## LiGdO2 (Pnma), (011) surface
r2SCAN results
ionization potential: 5.06 eV

## monoclinic GaMoO3 (22-1) (C2/c, No. 15)
r2SCAN+U results
ionization potential: 5.19 eV

## Cd(H2PO2)2 (C2/c), (100) surface
r2SCAN+rVV10 results
ionization potential: 6.34 eV

## monoclinic Ag2CdSnSeS3 (010) (Pc, No. 7)
r2SCAN+rVV10 results
ionization potential: 6.00 eV

## triclinic Cr8O21 (012) (P-1, No. 2)
r2SCAN results
ionization potential: 7.48 eV

## orthorhombic La2CuInS5 (001) (Pnma, No. 62)
r2SCAN results
ionization potential: 5.22 eV

## monoclinic Cu2CdSnTe2Se2 (100) (C2, No. 5)
r2SCAN+rVV10 results
ionization potential: 4.93 eV

## monoclinic Sr2VCl6 (10-2) (P21/c, No. 14)
r2SCAN results
ionization potential: 4.94 eV

## PbPo (Fm-3m), (100) surface
r2SCAN+rVV10 results
ionization potential: 4.61 eV

## BiMnS2Cl (Pnma), (101) surface
r2SCAN results
ionization potential: 5.89 eV

## tetragonal MgCdSn2P4 (100) (I-4, No. 82)
r2SCAN+rVV10 results
ionization potential: 5.18 eV

## orthorhombic Ca2Ga2S5 (100) (Pbca, No. 61)
r2SCAN results
ionization potential: 5.40 eV

## tetragonal TiSn2O6 (110) (P42/mnm, No. 136)
r2SCAN results
ionization potential: 7.69 eV

## AgGeON (Pmc21), (010) surface
r2SCAN results
ionization potential: 5.30 eV

## rhombohedral HgCd4S5 (11-20) (R3m, No. 160)
r2SCAN results
ionization potential: 6.08 eV

## Rb2SiP2 (Ibam), (010) surface
r2SCAN+rVV10 results
ionization potential: 2.19 eV

## MoTeSe (P-3m1), (0001) surface
r2SCAN+rVV10 results
ionization potential: 5.71 eV

## ureyite (NaCrSi2O6), (110) face
r2SCAN+U results
ionization potential: 6.20 eV

## monoclinic Cu2CdGeTe2S2 (100) (C2, No. 5)
r2SCAN results
ionization potential: 4.90 eV

## rhombohedral La3AlO6 (21-31) (R-3, No. 148)
r2SCAN results
ionization potential: 4.68 eV

## orthorhombic Nd3AlSe6 (110) (Cmc21, No. 36)
r2SCAN+rVV10 results
remark: 4f levels left out
ionization potential: 4.92 eV

## ilmenite AgSbO3 (0001)
r2SCAN results
ionization potential: 5.60 eV

## monoclinic Ba2TiOF6 (001) (C2/m, No. 12)
r2SCAN+U+rVV10 results
ionization potential: 8.24 eV

## MgTiN2 (R-3m), (10-14) surface
r2SCAN results
ionization potential: 4.31 eV